{"formula": "NbLaPb2O6", "sg": "Pmm2", "case": "-3% [001] uniaxial strain", "xc": "DFT (PBEsol)", "remark": "doubtful", "orientationally averaged effective hole mass (harmonic average) [mₑ]": 0.897}
{"formula": "Al5P4Bi", "sg": "I-4", "xc": "DFT (PBEsol)", "orientationally averaged effective hole mass (harmonic average) [mₑ]": 0.316, "Voigt–Reuss–Hill shear modulus [GPa]": 40.15, "modulus of elasticity (Hill average) [GPa]": 102.3, "stiffness matrix element C11 [GPa]": 120.6, "stiffness matrix element C12 [GPa]": 48.63}
{"formula": "ordered SrHf0.5Ti0.5O3", "sg": "P4/mmm", "case": "at 4 GPa", "xc": "DFT (PBEsol)", "remark": "doubtful", "orientationally averaged effective hole mass (harmonic average) [mₑ]": 1.235}
{"formula": "ordered Ge0.3Si0.7", "sg": "Imm2", "xc": "optB86b-vdW", "orientationally averaged effective hole mass (harmonic average) [mₑ]": 0.177}